## Mn2CoPt (space group P4/mmm)
r2SCAN results
magnetic moment: 2.27 μB/atom

## Na₂MnGe₂Se₆ (space group I4/mcm)
r2SCAN+rVV10 results
magnetic moment: 0.00 μB/atom